First-principles data

Formula & Symmetry & System & Method & Remark & Result \\
\hline
β-Si$_{3}$N$_{4}$ & P6$_{3}$/m & Cr dopant on a Si site, charge 0, spin 1, about Cs symmetry, nucleus: Si with 4 N at 1.71 to 1.74 Å, 2.94 Å from the atom with the most spin, mean of 4 alike & PBEsol on HSE06 geometries & - & N↑ − N↓ in the atom's Voronoi cell 0.010 electrons \\
[Ga(H$_{2}$O)$_{6}$]³⁺(aq) + C$_{2}$H$_{4}$N$_{4}$(aq) ⇌ [Ga(C$_{2}$H$_{4}$N$_{4}$)(H$_{2}$O)$_{5}$]³⁺(aq) + H$_{2}$O & - & ligand, in any protonation state: 3-amino-1,2,4-triazole & ωB97M-V/SMD//B3LYP-D4 with no outer waters & this method missed its lab check; the method's mean absolute error on like measurements is 8.1 log units & log₁₀ K$_{bind}$ (25 °C) 3.5; Δ$_{r}$G° at 25 °C -20.2 kJ/mol \\
gas-phase reaction Ru(acac)3 → Ru(acac)2(CH3) + CH3C(O)CHCO & - & acac: acetylacetonate & r²SCAN-D4//ωB97M-V & the same calculation in ωB97M-V missed its lab check on main-group barriers; the saddle lies below the separated products; a bond opens before this saddle, over an unknown barrier & single-step activation enthalpy at 298 K 207.6 kJ/mol \\
thermal ALD of RhSi on Si-terminated MnP-type RhSi(011) (axes b < a < c) from Rh(Me-amd)(CO)2, then SiH3N(CH3)2 & - & doses: 10 Pa for 2 s then 100 Pa for 10 s, with 5 s purges, Me-amd: N,N'-dimethylacetamidinate & a mean-field microkinetic model on rev-vdW-DF2 (worse than guessing on published processes) & this model missed its lab check; growth from the precursor alone may be false; the precursor already loosens a ligand as it lands; the model has no sink for the precursor's carbon, so any that stays limits growth; no growth of RhSi, with solid Si3N4 favoured; that may be false, as this functional puts deposition too far uphill; not yet steady & net areal density of Rh atoms added per cycle at 100 °C 0.0078 atoms/nm²; net areal density of Si atoms added per cycle at 100 °C 0.010 atoms/nm² \\
substitutional nitrogen impurity (N_O) in amorphous In-Ga-Zn-O of composition In:Ga:Zn = 4:2:3 & - & at an O site originally bonded to Ga at 1.82 Å, Zn at 1.97 Å, Zn at 2.02 Å, In at 2.26 Å & HSE06 hybrid DFT & a learned potential made the glass; not checked against measurements, and a related check on crystals missed; one site in one model & energy of the oxygen vacancy filling reaction with half a molecule of N$_{2}$ (defect charge 0 unfilled and -1 filled, Fermi level at the conduction band minimum, negative if favoured) 0.50 eV; energy of the oxygen vacancy filling reaction with half a molecule of N$_{2}$ (defect charge +2 unfilled and -1 filled, Fermi level at the conduction band minimum, negative if favoured) 0.98 eV \\
wurtzite GaN alloyed with Sc at 33.3% of the cation sites & - & (0001) film at -2% biaxial strain, one quasi-random Ga32Sc16N48 cell, lowest unconstrained path found for polarization reversal in 48 formula units & DFT (PBEsol) & not checked against measurements & ferroelectric switching barrier 86.6 meV per formula unit \\
solid Ga(PMe3)Cl3 & - & molecular crystal, space group P21/m, 2 formula units per primitive cell, hypothetical packing copied from the Al analogue & PBE0-D4//rev-vdW-DF2 & the same calculation in rev-vdW-DF2 missed its lab check on differences between like compounds; melting and decomposition are ignored; this method overstates metal-organics' vapor pressures, on average over tenfold & log₁₀[p$_{vap}$(25 °C)/Pa] -4.8; log₁₀[p$_{vap}$(125 °C)/Pa] 0.3; log₁₀[p$_{vap}$(175 °C)/Pa] 2.0; log₁₀[p$_{vap}$(225 °C)/Pa] 3.4; sublimation temperature T$_{sub}$ at a vapour pressure of 1 mmHg 451 K \\
free-standing (101) slab of polar orthorhombic (Pca21) ZrO$_{2}$ with 8 cation layers & - & polar axis c, with 1 × (3 O replaced by 2 N) on each face per 37 Å² cell, faces named by its polarization as cut & r²SCAN+rVV10 & not checked against measurements; the film left that phase as it relaxed, and what it became depends on the search & effective CN in cation plane 7, counted from the surface toward which the polarization points 6.2; effective CN in cation plane 8, counted from the surface toward which the polarization points 4.8 \\
oxygen vacancy with 2 incorporated hydrogen atoms near the interface of monoclinic HfO$_{2}$(001) on amorphous SiO$_{2}$ & - & 0.5 Å into the monoclinic HfO2 from interface 2 & HISS & one site in one model; a nearby site is lower; a lower state of another sort isn't counted; includes a wider rearrangement of the stack; the same calculation in HSE06 missed its lab check & defect level (+2/0) measured from the valence band edge of monoclinic HfO$_{2}$ 3.57 eV \\
clean (110) surface of RuAl & - & O atom (bonded to C and Si) of intact adsorbed Si(OEt)4, coverage 1.00 per nm² & r²SCAN+rVV10 & at best metastable, as a reacted form is lower & bonded O–C distance 1.42 Å; bonded O–Si distance 1.66 Å; height relative to the topmost heavy atom of the surface before adsorption 3.5 Å \\
a-In–Ga–Zn–O with cation ratio In:Ga:Zn = 10:1:1 & - & In atom (bonded to 6 O at 2.06 to 2.29 Å), defect-free, quenched sample 3 & r2SCAN meta-GGA & such values missed their lab check, which had only other elements; a learned potential made the glass & ¹¹⁵In NQCC (C_Q) 227 MHz; EFG asymmetry parameter η 0.65 \\
Ga$_{2}$O$_{3}$ (amorphous) & - & O atom (bonded to 3 Ga; 2.88 Å from the defect) at an O vacancy (charge 0; the missing O was bonded to 3 Ga; nearest metals Ga at 1.5 Å, Ga at 1.6 Å, Ga at 2.2 Å, Ga at 3.4 Å and Ga at 3.5 Å) & r2SCAN meta-GGA & such values missed their lab check; a learned potential made the glass & oxygen-17 quadrupolar coupling C_Q 5.96 MHz; EFG asymmetry parameter η 0.20 \\